Within vdW-DF, rhombohedral ordered In0.5Al1.5O3 (space group R3) is found to have a volume of 10 Å³ per atom.
Within GGA-PBE, YGa4N5 (space group Immm) is found to have a volume of 11 Å³ per atom.